| formula | space group | theory | remark | result |
|---|---|---|---|---|
| Ba3Tb2O5Cl2 | I4/mmm | r2SCAN shifted to the HSE06 gap | 4f levels left out | E_onset (direct absorption, α = 1/μm) 5.77 eV; calculated absorption onset energy minus bandgap 0.77 eV; E_onset (direct absorption, α = 10/μm) 6.26 eV; direct-transition absorption coefficient α(589 nm) 0.00 per μm; photovoltaic efficiency limit of a 0.5 μm film from direct optical transitions 0.0 % |
| CsIBr₆ | C2/m, No. 12 | r2SCAN+rVV10 | - | V/N 38 A^3/atom |
| Rb₂KCu₂Cl₇ | I4/mmm, No. 139 | r²SCAN | - | Weiss constant θ -109 K |
| LiBaCuF₆ | P312, No. 149 | r²SCAN | - | abs(CQ) for Ba 60.4 MHz; highest Ba NQR frequency 30.2 MHz; principal component of the electric field gradient at the copper site 0.53 ×10²¹ V/m²; EFG asymmetry (Cu) 0.01; abs(CQ) for Cu 2.82 MHz; highest Cu NQR frequency 1.41 MHz |
| BaAg₄Au₈ | I4/mmm, No. 139 | r²SCAN | - | interband contribution to ε2 at 3 eV 6.5; interband contribution to ε2 at 5 eV 5.2 |
| ZrPd₈Ga₂ | C2/m, No. 12 | r²SCAN | - | Ga 4p electron count per atom (filled states) 2.1; centroid of the occupied Ga 4p PDOS (EF = 0) -3.79 eV |
| Cs4PtS | P4/mmm | r2SCAN shifted to the HSE06 gap | - | index of refraction at 589 nm for light polarized perpendicular to the c-axis 2.29; refractive index nc at 589 nm 2.25 |
| Rb₂NaCeBr₆ | P2₁/c, No. 14 | r2SCAN+U | - | saturation magnetic polarisation Js 0.032 T |
| Ni3B | I-4 | r²SCAN | - | ħω_p (intraband, unscreened) 2.99 eV; minimum Drude plasma frequency over polarization directions 2.46 eV; first (lowest) plasmon energy 16.95 eV; plasmonic figure of merit −ε′/ε″ at 633 nm 0.54; percentage of solar radiation absorbed by an opaque slab 34 %; daylight transmission at 10 nm thickness 29 % |
| YCu₂GeSi | I4mm, No. 107 | r²SCAN | - | interband contribution to ε2 at 3 eV 14; interband contribution to ε2 at 5 eV 9.3 |
| ZnGa2SeS3 | P1 | r²SCAN | - | effective mass of electrons 0.24 m₀ |
| InAlTe₂ | I4/mcm, No. 140 | r2SCAN+rVV10 | - | principal component of the electric field gradient at the indium site -0.67 ×10²¹ V/m²; EFG asymmetry (In) 0.00; abs(CQ) for In 12.5 MHz; highest In NQR frequency 2.08 MHz; principal component of the electric field gradient at the aluminum site -0.169 ×10²¹ V/m²; EFG asymmetry (Al) 0.00 |
| Ti₃PSe₃ | I4₁32, No. 214 | r²SCAN | - | principal component of the electric field gradient at the titanium site -1.08 ×10²¹ V/m²; EFG asymmetry (Ti) 0.77; abs(CQ) for Ti 6.47 MHz; highest Ti NQR frequency 1.30 MHz; principal component of the electric field gradient at the phosphorus site 0.03 ×10²¹ V/m²; principal component of the electric field gradient at the selenium site 8.61 ×10²¹ V/m² |
| PuB2O6 | C2 | r2SCAN+rVV10 | - | saturation magnetic polarisation Js 0.20 T |
| Sr6Bi3P | P21/c | r2SCAN+rVV10 shifted to the HSE06 gap | - | calculated absorption onset energy minus bandgap 0.20 eV; E_onset (direct absorption, α = 10/μm) 1.79 eV; direct-transition absorption coefficient α(589 nm) 22 per μm; photovoltaic efficiency limit of a 0.5 μm film from direct optical transitions 23.8 % |
| BaCaPt₂Sn₂ | P3̄m1, No. 164 | r²SCAN | - | real part of the dielectric constant at a wavelength of 633 nm 3.1; imaginary part of the relative permittivity at 633 nm 7.8 |